First-principles data

Calculations on Sc2S2O6ClF (space group Pm) with r2SCAN yield an average nearest-neighbor distance around Sc (CN = 6) of 2.172 angstrom.

Calculations on Ca4YScSe6 (space group C2/m) with r2SCAN yield an average nearest-neighbor distance around Sc (CN = 6) of 2.826 angstrom and an average nearest-neighbor distance around Y (CN = 6) of 2.901 angstrom.

With HSE06, we obtain for GaSc₃N₄ (space group C2/m, monoclinic) an average nearest-neighbor distance around Sc (CN = 6) of 2.222 angstrom.